optB88-vdW gives rubidium indium sulfide (RbInS2) (I4/mcm) a CBM effective mass of 0.29 m_0.